Compound & Theory & Vertical offset of Ir above the highest atoms of the clean substrate [angstrom] & Ir off-centering distance [angstrom] & Nearest Ir–Ni separation [angstrom] & Nearest Ir–Al separation [angstrom] & Bader charge on Ir [e] & Maximum displacement of the host atoms [angstrom] \\
\hline
single Ir_Al defect in the first atomic layer of NiAl(110) (Al/Ni termination) & rev-vdW-DF2 & -0.14 & 0.14 & 2.54 & 2.69 & -1.16 & 0.19 \\